DFT results

r²SCAN on r²SCAN+rVV10 geometries run on Mo(110), with half a layer of O in threefold hollows (2×1), surface Mo atom (bonded to 2 O and 10 Mo, and to C of the adsorbate; 1.1 Å below the adsorbate-free surface's top heavy atom) beside reacted AlMe3 (split into C2H6Al (on O) and CH3 (on Mo)), coverage 0.89 per nm² (remark: other products may be lower) finished: Bader charge of Mo (ground state) = 0.70 e, Bader charge of Mo (with the core hole, counting its charge) = 0.24 e